Simulation summary

1. SrP2O6 [P-1]: r2SCAN meta-GGA ΔE(VB1–VB2) 0.04 eV
2. hexagonal S2 Sn1 [P63/mmc]: r²SCAN+rVV10 ΔE(VB1–VB2) 0.00 eV
3. triclinic C10H6F3LiN6 [P-1]: r²SCAN+rVV10 ΔE(VB1–VB2) 0.09 eV
4. triclinic C12H8Cl5NO [P-1]: r²SCAN+rVV10 ΔE(VB1–VB2) 0.05 eV
5. tetragonal As1 Ca1 Cs1 [P4/nmm]: r²SCAN+rVV10 ΔE(VB1–VB2) 0.00 eV
6. tetragonal Fr1 Mg4 P3 [P4/mmm]: r²SCAN+rVV10 ΔE(VB1–VB2) 0.09 eV
7. monoclinic Ba1 Bi2 La1 S6 [P21/c]: r²SCAN+rVV10 ΔE(VB1–VB2) 0.00 eV
8. Li2CdGeF8 [Cmmm]: r2SCAN meta-GGA ΔE(VB1–VB2) 0.57 eV
9. rhombohedral Na1 S1 Sc1 Se1 [R3m]: r2SCAN meta-GGA ΔE(VB1–VB2) 0.00 eV
10. monoclinic C12H11BrO2 [P21]: r²SCAN+rVV10 ΔE(VB1–VB2) 0.05 eV
11. alpha-NdB3O6: r2SCAN meta-GGA ΔE(VB1–VB2) 0.13 eV
12. Rb2La2TiS6 [C2/m]: r²SCAN+rVV10 ΔE(VB1–VB2) 0.00 eV
13. CsSn2(AsO4)3 [R-3c]: r2SCAN meta-GGA ΔE(VB1–VB2) 0.00 eV
14. triclinic C14H16 [P-1]: r²SCAN+rVV10 ΔE(VB1–VB2) 0.06 eV
15. monoclinic C13H16O4 [P21]: r²SCAN+rVV10 ΔE(VB1–VB2) 0.00 eV
16. tetragonal O4 V1 Y1 [I41/amd]: r2SCAN meta-GGA ΔE(VB1–VB2) 0.08 eV
17. monoclinic Ba3 Sb3 Sc1 [P21/c]: r²SCAN+rVV10 ΔE(VB1–VB2) 0.00 eV
18. rhombohedral Cl1 Cs1 O3 [R3m]: r2SCAN meta-GGA ΔE(VB1–VB2) 0.24 eV
19. orthorhombic N3 Ta1 Zn2 [Cmc21]: r2SCAN meta-GGA ΔE(VB1–VB2) 0.17 eV
20. monoclinic Cs3 K2 Np1 O6 [C2/m]: r2SCAN meta-GGA ΔE(VB1–VB2) 0.00 eV
21. monoclinic Br1 Cl1 Hg2 S1 [C2/m]: r²SCAN+rVV10 ΔE(VB1–VB2) 0.00 eV
22. monoclinic Ge2 O6 Sn1 [C2/c]: r2SCAN meta-GGA ΔE(VB1–VB2) 0.04 eV
23. monoclinic Er1 F6 Rb2 Tl1 [P21/c]: r2SCAN meta-GGA ΔE(VB1–VB2) 0.00 eV
24. cubic Ac1 Ga1 O3 [Pm-3m]: r2SCAN meta-GGA ΔE(VB1–VB2) 0.00 eV
25. BaBS3 [P1]: r²SCAN+rVV10 ΔE(VB1–VB2) 0.83 eV
26. monoclinic Ca1 Pb2 Se4 Sn1 [P2/m]: r²SCAN+rVV10 ΔE(VB1–VB2) 1.92 eV
27. hexagonal Mo1 Se2 Te6 W3 [P-6m2]: r²SCAN+rVV10 ΔE(VB1–VB2) 0.08 eV
28. NaBiMoO4(SO4) [I-4]: r2SCAN meta-GGA ΔE(VB1–VB2) 0.23 eV
29. cubic O2 Th1 [Fm-3m]: r2SCAN meta-GGA ΔE(VB1–VB2) 0.79 eV
30. tetragonal Bi1 K1 Mg1 [P4/nmm]: r²SCAN+rVV10 ΔE(VB1–VB2) 0.00 eV
31. monoclinic F6 K2 Na1 Sb1 [P21/c]: r2SCAN meta-GGA ΔE(VB1–VB2) 0.00 eV
32. monoclinic C6H12ClNO3 [P21]: r²SCAN+rVV10 ΔE(VB1–VB2) 0.00 eV